| Crystal | Space group | Theory | Result |
|---|---|---|---|
| orthorhombic La2Mg4RhIr | Amm2 | r²SCAN | ρ × λ (worst axis) 38.3 ×10⁻¹⁶ Ω m² |
| monoclinic Pt2Zn3 | C2/m | r²SCAN | ρ × λ (worst axis) 12.2 ×10⁻¹⁶ Ω m² |
| tetragonal Zr4VFe5 | P4/mmm | r²SCAN | ρ × λ (worst axis) 45.9 ×10⁻¹⁶ Ω m²; spin polarisation of the current 32 % |
| monoclinic Ba2ZrTaS6 | P21/c | r²SCAN | ρ × λ (worst axis) 32.9 ×10⁻¹⁶ Ω m² |